Simulation summary

formula & symmetry & case & method & result \\
\hline
SrMgZnGa2 & I-4m2 & biaxial ε∥ = +0.75%, (110) plane & HISS & density of states within about 0.2 eV of the Fermi energy 0.387 states/eV per atom; strain energy per atom 0.928 meV atom⁻¹; mean biaxial stress (tension positive) 0.742 GPa \\
ZrRhCuSn & F-43m & - & GGA-PBEsol & density of states within about 0.2 eV of the Fermi energy 0.311 states/eV per atom; mean Fermi speed 2.572 10⁵ m/s; G_Hill 29.48 GPa; aggregate Young's modulus Y (VRH) 83.47 GPa; single-crystal elastic constant C11 174.2 GPa; single-crystal elastic constant C12 160.0 GPa \\